amorphous In-Ga-O with In:Ga = 3:1, O atom (bonded to 3 In and 1 Ga; 3.51 Å from the defect) at interstitial H (charge -1; as H on metal; nearest metals In at 1.8 Å, In at 2.0 Å, Ga at 2.8 Å, In at 3.0 Å and Ga at 3.7 Å) | LAK on r2SCAN geometries (remark: such values missed their lab check; a learned potential made the glass; usually not the lowest form at this charge) | ¹⁷O quadrupolar coupling constant C_Q: 1.83 MHz